formula & symmetry & theory & result \\
\hline
In3GaP3Sb & Cm & MACE-MPA-0 (machine-learned potential) & elastic Debye temperature 253.0 K \\
Nb$_8$Te$_3$S & I4mm, #107 & rVV10 & density of states within about 0.4 eV of the Fermi level 0.684 states/eV per atom; shear modulus (Hill average) 30.35 GPa; Young's modulus (Hill average) 78.80 GPa; highest zone-centre vibration of the computed cell 297.2 cm⁻¹; energy of mixing from Nb2Te and Nb2S in the P4/nmm structure 3.332 meV/atom; Poisson's ratio (Hill average) 0.298 \\